Task: estimate the hybrid DFT (HSE06) result for a scandium atom occupying a hafnium lattice site paired with a fluorine atom occupying an oxygen lattice site in monoclinic HfO2 (space group P21/c, No. 14) (charge -1, spin 1/2, on the O site with 3 Hf at a mean 2.08 Å, about C1 symmetry, nucleus: F with 1 Sc at 2.19 Å and 2 Hf at 2.19 to 2.23 Å, part of the defect, 2.19 Å from the atom with the most spin).
Answer: integrated spin magnetization in the atom's Voronoi volume 0.010 electrons and Np↑ − Np↓ in the atom's PAW sphere 0.001 electrons

Task: estimate the DD-PBE0 on HSE06 geometries result for a sulfur substitutional paired with a gold substitutional in diamond cubic Si (space group Fd-3m, No. 227) (charge 0, spin 1/2, about Cs symmetry, nucleus: Si with 3 Si at 2.32 to 2.34 Å and 1 Au at 2.35 Å, 2.35 Å from the atom with the most spin).
Answer: integrated spin magnetization in the atom's Voronoi volume 0.014 electrons

Task: estimate the r2SCAN on HSE06 geometries result for Mo on Si's site in 4H-SiC (space group P63mc) (4H polytype, charge -1, spin 3/2, on the quasi-cubic site of Si, about Cs symmetry, nucleus: Si with 4 C at 1.85 to 1.92 Å, 3.12 Å from the atom with the most spin).
Answer: integrated spin magnetization in the atom's Voronoi volume 0.057 electrons

Task: estimate the hybrid DFT (HSE06) result for a cobalt atom occupying a lanthanum lattice site in A-La2O3 (charge -2, spin 1, about C1 symmetry, nucleus: La with 7 O at 2.36 to 2.74 Å and 1 Co at 3.08 Å, 3.08 Å from the atom with the most spin).
Answer: integrated spin magnetization in the atom's Voronoi volume -0.013 electrons, Np↑ − Np↓ in the atom's PAW sphere -0.001 electrons, atomic d spin population ρd (PAW sphere) -0.005 electrons and Nf↑ − Nf↓ in the atom's PAW sphere -0.002 electrons

Q: What does hybrid DFT (HSE06) give for a nitrogen atom occupying an oxygen lattice site paired with a nitrogen atom occupying an oxygen lattice site in ordered Hf0.5Zr0.5O2 (space group Pc, No. 7) (polar orthorhombic phase, Hf and Zr in alternate (001) planes, charge -1, spin 1/2, on the O site with 2 Hf and 1 Zr at a mean 2.11 Å and the O site with 2 Hf and 2 Zr at a mean 2.19 Å, about C1 symmetry, nucleus: Zr with 5 O at 2.06 to 2.29 Å and 2 N at 2.09 to 2.21 Å, 2.21 Å from the atom with the most spin) (remark: this charge is never the stable one)?
A: The integrated spin magnetization in the atom's Voronoi volume is -0.015 electrons, the s-orbital spin population in the atom's PAW sphere is -0.003 electrons, the atomic d spin population ρd (PAW sphere) is -0.012 electrons and the Nf↑ − Nf↓ in the atom's PAW sphere is 0.001 electrons.

Task: estimate the PBEsol on HSE06 geometries result for a hafnium atom occupying an yttrium lattice site paired with a fluorine atom occupying an oxygen lattice site in cubic Y2O3 (space group Ia-3, No. 206) (charge -1, spin 1/2, on the Y site with 6 O at a mean 2.28 Å, about C1 symmetry, nucleus: Y with 6 O at 2.24 to 2.39 Å, 3.77 Å from the atom with the most spin).
Answer: integrated spin magnetization in the atom's Voronoi volume 0.139 electrons

Task: estimate the PBEsol on HSE06 geometries result for B on Ga's site next to a vacancy of Ga in zinc-blende GaAs (space group F-43m) (charge -2, spin 1/2, about Cs symmetry, nucleus: Ga with 4 As at 2.45 to 2.49 Å, 6.1 Å from the atom with the most spin, mean of 2 alike).
Answer: integrated spin magnetization in the atom's Voronoi volume 0.018 electrons

Q: What does r2SCAN on HSE06 geometries give for an interstitial hydrogen atom paired with a nitrogen atom occupying a phosphorus lattice site in zinc blende InP (charge 0, spin 1/2, about C3v symmetry, nucleus: P with 4 In at 2.55 to 2.56 Å, 6.34 Å from the atom with the most spin, mean of 3 alike)?
A: The integrated spin magnetization in the atom's Voronoi volume is 0.018 electrons.

Q: What does DD-PBE0 on HSE06 geometries give for an oxygen self-interstitial paired with a silicon atom occupying an aluminum lattice site in α-Al2O3 (charge 0, spin 1/2, about C1 symmetry, nucleus: Si with 6 O at 1.70 to 1.95 Å, part of the defect, 3.72 Å from the atom with the most spin) (remark: this charge is never the stable one)?
A: The integrated spin magnetization in the atom's Voronoi volume is 0.004 electrons.